First-principles data

Calculations on TbIG (TbIG) with LAK yield a heat of formation of -2.7 eV per atom.